First-principles data

| crystal | space group | theory | remark | result |
|---|---|---|---|---|
| orthorhombic lanthanum selenite (La2(SeO3)3) | Pnma | DFT (r2SCAN) | - | Bader volume averaged over La sites 17.8 Å^3; Bader volume averaged over Se sites 16.4 Å^3; Bader volume averaged over O sites 14.4 Å^3 |
| BaMg11Au | C2/m | DFT (r2SCAN) | - | ε2 at 0.5 eV excluding the intraband (Drude) term 139; ε2 at 0.75 eV excluding the intraband (Drude) term 79; ε2 at 1 eV excluding the intraband (Drude) term 45; ε2 at 1.25 eV excluding the intraband (Drude) term 38; ε2 at 1.5 eV excluding the intraband (Drude) term 32; ε2 at 2 eV excluding the intraband (Drude) term 15 |
| NH3BH3 | Cmc21 | r2SCAN+rVV10 shifted to the HSE06 gap | - | real part of the refractive index for E ∥ a at 589 nm 1.57; refractive index at 589 nm for light polarized along b 1.56; index of refraction along c at a wavelength of 589 nm 1.55 |
| orthorhombic intermetallic Sr2IrPdAl4 | Amm2 | DFT (r2SCAN) | - | shortest Ir–Al bond length 2.52 angstrom; shortest Pd–Al bond length 2.57 angstrom; shortest Sr–Ir bond length 3.06 angstrom; shortest Sr–Pd bond length 3.06 angstrom |
| orthorhombic Ba2Ge3Si | Fmmm | DFT (r2SCAN) | - | ε2 at 0.5 eV excluding the intraband (Drude) term 45; ε2 at 0.75 eV excluding the intraband (Drude) term 49; ε2 at 1 eV excluding the intraband (Drude) term 33; ε2 at 1.25 eV excluding the intraband (Drude) term 25; ε2 at 1.5 eV excluding the intraband (Drude) term 17; ε2 at 2 eV excluding the intraband (Drude) term 13 |
| BaSrAu2Ga2 | P-3m1 | DFT (r2SCAN) | - | Drude plasma energy ħΩ_p 4.80 eV; r.m.s. Fermi speed 5.48 ×10⁵ m/s; λ × ρ0 13.7 ×10⁻¹⁶ Ω m²; min. plasma freq. 3.30 eV; maximum plasma energy ħω_p 5.40 eV; ρλ product along the best axis 11.1 ×10⁻¹⁶ Ω m² |
| SrAlGeF | P4/nmm | DFT (r2SCAN) | - | onset of interband transitions 0.38 eV; solar energy absorption of an opaque layer 67 %; T_lum (film thickness 10 nm) 55 %; width of the photon-energy range with hyperbolic dispersion 0.00 eV; average imaginary part of the interband relative permittivity (800–2500 nm) 0.45 |
| hexagonal intermetallic Ta2V3Cu | P63/mmc | DFT (r2SCAN) | metallic, and in good metals electrons carry most of the heat | Pugh's ratio B/G 2.63; speed of longitudinal sound waves 5.31 km s⁻¹; shear sound velocity 2.66 km s⁻¹; average speed of sound 2.99 km s⁻¹; Debye temp. 364 K; amorphous limit of the lattice thermal conductivity 0.99 W/(m K) |
| Ca14LaMg | P4/mmm | DFT (r2SCAN) | - | electron occupation of the 5d subshell per lanthanum atom 3.1; lanthanum 5d band centre (filled states only, Fermi level at zero) -0.77 eV; electron occupation of the 4f subshell per lanthanum atom 0.038 |
| cubic intermetallic Fe2WAl | Fm-3m | r2SCAN + SOC | - | mL(Fe) with spins along the c direction 0.073 μ_B; orbital moment per Fe atom (M ∥ a) 0.062 μ_B |
| monoclinic intermetallic CaLa5Ir4 | C2/m | DFT (r2SCAN) | metallic, and in good metals electrons carry most of the heat | Pugh's ratio B/G 3.65; speed of longitudinal sound waves 3.25 km s⁻¹; shear sound velocity 1.45 km s⁻¹; average speed of sound 1.64 km s⁻¹; Debye temp. 163 K; amorphous limit of the lattice thermal conductivity 0.38 W/(m K) |
| double perovskite cesium sodium scandium chloride | Fm-3m | r2SCAN+rVV10 | - | electron occupation of the 5p subshell per cesium atom 6.0; VBM-referenced center of mass of the occupied Cs 5p partial DOS -5.75 eV; electron occupation of the 3d subshell per scandium atom 1.5; electron occupation of the 3p subshell per chlorine atom 5.6; VBM-referenced center of mass of the occupied Cl 3p partial DOS -1.15 eV |
| tetragonal intermetallic VPd12Ga3 | P4/mmm | DFT (r2SCAN) | - | electron occupation of the 3d subshell per vanadium atom 3.6; vanadium 3d band centre (filled states only, Fermi level at zero) -2.07 eV; electron occupation of the 4d subshell per palladium atom 9.3; palladium 4d band centre (filled states only, Fermi level at zero) -2.83 eV; electron occupation of the 4s subshell per gallium atom 1.2; gallium 4s band centre (filled states only, Fermi level at zero) -6.38 eV |
| HfZr2Zn3 | P4/mmm | DFT (r2SCAN) | - | formation energy -0.29 eV per atom |
| monoclinic SmMoO4 (samarium molybdenum oxide) | C2/c | r2SCAN+U | 4f levels left out | calculated lowest direct bandgap 1.07 eV |
| orthorhombic CsRbAgSb (cesium rubidium silver antimonide) | Ama2 | r2SCAN+rVV10 | - | atomic volume 39.0 Å3/atom |
| tetragonal YMnIrGe2 (yttrium manganese iridium germanide) | I-4m2 | DFT (r2SCAN) | - | K0 131 GPa |
| MnHfV2O6 | P1 | r2SCAN+U | - | mh* (20° from b*) 3.7 m_0; effective mass of holes in a direction inclined at 2° to [10−1] 7.5 m_0; effective mass of holes in a direction inclined at 11° to [1−11] 10 m_0 |
| rhombohedral intermetallic Ba3Pd8Pt | R-3m | DFT (r2SCAN) | - | unscreened plasma energy of the conduction electrons 2.37 eV; smallest principal value of unscreened ħω_p 1.72 eV; ħω of the lowest plasmon 22.12 eV; solar energy absorption of an opaque layer 47 %; T_lum (film thickness 10 nm) 26 %; width of the photon-energy range with hyperbolic dispersion 0.00 eV |
| orthorhombic intermetallic Sc5MgNi6 | Immm | DFT (r2SCAN) | - | volume-normalized absorption cross section of a small nanosphere in water (400–700 nm) 22 μm²/μm³; volume-normalized absorption cross section of a small nanosphere in water (700–1350 nm) 7.9 μm²/μm³ |
| Li2BiIrO6 | R3 | DFT (r2SCAN) | - | electric field gradient Vzz at Bi 5.47 ×10²¹ V/m²; electric field gradient asymmetry η at the bismuth nucleus 0.00; abs(CQ) for Bi 55.9 MHz; highest pure quadrupole resonance frequency of bismuth 9.31 MHz |
| tetragonal intermetallic Au3GaSn2 | I4/mmm | DFT (r2SCAN) | - | ε2 at 3 eV excluding the intraband (Drude) term 5.5; ε2 at 5 eV excluding the intraband (Drude) term 3.3 |
| rhombohedral MoTeSe | R3m | r2SCAN+rVV10 | - | me* (DOS) 2.2 m_0; effective density of states for electrons at T = 300 K 8e+19 cm⁻³; CB1–CB2 separation 0.72 eV; hole effective mass 1.1 m_0; density of states effective mass of holes 1.1 m_0; VB effective density of states at 300 K 3.1e+19 cm⁻³ |
| Tl4PuS4 | C2/m | r2SCAN+rVV10 | - | magnitude of the Pu spin magnetic moment with spin-orbit coupling 3.85 μ_B; net μ_spin (SOC) 3.87 μB per formula unit |
| monoclinic Ca2MoO5 (calcium molybdenum oxide) | C2 | r2SCAN + SOC | - | valence-band spin splitting 0.00 meV; CB spin splitting 70 meV; spin-splitting parameter α of the conduction band 0.40 eV Å |
| Bi2MgS4 | C2/m | DFT (r2SCAN) | - | elastic modulus c46 0.9 GPa |
| Li4MnWO6 | C2 | r2SCAN+U | - | effective mass of holes in a direction inclined at 5° to [101] 7.4 m_0; mh* (∥ b) 7.7 m_0; effective mass of holes in a direction inclined at 6° to [10−1] 28 m_0 |
| Sc4Mg3Rh | P4/mmm | DFT (r2SCAN) | - | atomic volume 21.6 Å3/atom |
| trigonal Rb3SrPb2F9 (rubidium strontium lead fluoride) | P-3m1 | DFT (r2SCAN) | - | electron occupation of the 4p subshell per rubidium atom 6.0; VBM-referenced center of mass of the occupied Rb 4p partial DOS -10.24 eV; electron occupation of the 6s subshell per lead atom 1.9; VBM-referenced center of mass of the occupied Pb 6s partial DOS -5.00 eV; electron occupation of the 6p subshell per lead atom 0.7; VBM-referenced center of mass of the occupied Pb 6p partial DOS -4.07 eV |
| orthorhombic intermetallic CaLaZn4 | Immm | DFT (r2SCAN) | - | elastic modulus c11 101 GPa; elastic modulus c12 40.4 GPa; elastic modulus c13 36.6 GPa; elastic modulus c22 57.2 GPa; elastic modulus c23 38.6 GPa; elastic modulus c33 104 GPa |
| trigonal ZrTiSnC (zirconium titanium tin carbide) | P-3m1 | DFT (r2SCAN) | - | elastic modulus c11 259 GPa; elastic modulus c12 67.4 GPa; elastic modulus c13 87.1 GPa; elastic modulus c33 255 GPa; elastic modulus c44 94.7 GPa; elastic modulus c14 -7.3 GPa |
| monoclinic MnPtPaO6 (manganese platinum protactinium oxide) | C2/c | DFT (r2SCAN) | - | magnetic moment 0.00 μB/atom |